Simulation summary

HSE06 hybrid DFT predicts that rhombohedral RbS2Sc (space group R-3m) has an electronic permittivity of 4.81, a refractive index of 2.19, a birefringence of 0.250, a reflectance below the gap of 0.140 and an electronic polarisability of 13.0 Å³ per formula unit. r²SCAN+U and HSE06 predicts that Ti5O9 (space group P1) has an electronic permittivity of 6.53, an ionic permittivity of 31.2, a refractive index of 2.56, a birefringence of 0.315, a reflectance below the gap of 0.191 and an electronic polarisability of 23.2 Å³ per formula unit. r2SCAN meta-GGA predicts that Zn2SnSiAs4 (space group I-42m) has an electronic permittivity of 13.0, an ionic permittivity of 1.98, a refractive index of 3.60, a birefringence of 0.085, a reflectance below the gap of 0.319 and an electronic polarisability of 35.5 Å³ per formula unit. HSE06 hybrid DFT gives triclinic KZn(HPO4)(H2PO4)·H2O (space group P-1) an electronic permittivity of 2.28, a refractive index of 1.51, a birefringence of 0.023, a reflectance below the gap of 0.041 and an electronic polarisability of 14.5 Å³ per formula unit. r²SCAN and r²SCAN+rVV10 gives BaGaAlS4 (space group P4/nbm) an electronic permittivity of 4.39, an ionic permittivity of 3.41, a refractive index of 2.10, a birefringence of 0.132, a reflectance below the gap of 0.125 and an electronic polarisability of 22.5 Å³ per formula unit. r²SCAN+rVV10 and PBEsol+U predicts that orthorhombic CrInSe3 (space group Pnma) has an electronic permittivity of 9.02, an ionic permittivity of 2.68, a refractive index of 3.00, a birefringence of 0.353, a reflectance below the gap of 0.250 and an electronic polarisability of 22.5 Å³ per formula unit. r2SCAN meta-GGA predicts that Na2PdH4 (space group I4/mmm) has an electronic permittivity of 3.32, an ionic permittivity of 3.25, a refractive index of 1.82, a birefringence of 0.038, a reflectance below the gap of 0.085 and an electronic polarisability of 9.44 Å³ per formula unit. HSE06 hybrid DFT gives monoclinic Cu2NiO4 (space group C2/c) an electronic permittivity of 8.63, a refractive index of 2.94, a birefringence of 0.667, a reflectance below the gap of 0.242 and an electronic polarisability of 11.6 Å³ per formula unit.